DFT results

compound	symmetry	system	functional	remark	result
tetragonal C3Ti2V	I4/mmm	(100)-oriented surface, thickness t = 4.5 Å	r2SCAN	doubtful	D(E) averaged from about 0.2 eV below to about 0.2 eV above E_F 0.420 states/eV per atom
monoclinic CdHgS3Zn	P21	(100)-oriented surface, thickness t = 18.1 Å	r2SCAN	-	IP 6.1 eV
orthorhombic LaPdSn2	Cmcm	(100)-oriented surface, thickness t = 11.2 Å	HISS	-	calculated band gap 0.0 eV
Sc3Zr2Co2	-	(001) film, about 15 Å thick (on the ordered crystal's own axes)	HSE06	-	workfunction 2.7 eV
rhombohedral AlGa4PSb4	R3m	-	PET-OMAD-S (machine-learned potential)	-	polycrystalline shear modulus in the Voigt-Reuss-Hill approximation 27.19 GPa; E_VRH 69.54 GPa; single-crystal elastic constant C11 92.79 GPa; single-crystal elastic constant C12 34.09 GPa; single-crystal elastic constant C13 28.67 GPa; single-crystal elastic constant C33 103.5 GPa
trigonal HgSb2	P-3m1	neutral N at an interstitial site, 27-atom cell, Sb-rich growth conditions	MACE-MPA-0 (machine-learned potential)	-	E_f 1.7 eV
rhombohedral ordered Sn0.6Si0.1Ge0.3	R3m	-	r2SCAN	-	formation energy referenced to the R3m phases of Sn3Ge2 and Sn3Si2 -0.491 meV/atom
β-Mg2O4Si	-	Ag replacing Si, 1/8 substitution	rMS-RPBEl	doubtful: it includes the strain energy of another functional's geometry	substitutional energy 11.1 eV
Ge3P4	P-43m	neutral Cu interstitial, 28-atom cell, Ge-rich	SG4	doubtful: it includes the strain energy of another functional's geometry	E_f -0.9 eV
tetragonal Au2BrCs3	P4/mmm	-	vdW-DF2	doubtful: it includes the strain energy of another functional's geometry	formation enthalpy -1.2 eV per atom
AuCu3In	Imma	(100) surface, 8.2 Å film	r²SCAN+SOC	doubtful: it includes the strain energy of another functional's geometry	surface energy 1.3 J/m²
Fe2MnSnN	P4/mmm	-	LDA+SOC	doubtful	D(E) averaged from about 0.4 eV below to about 0.4 eV above E_F 1.274 states/eV per atom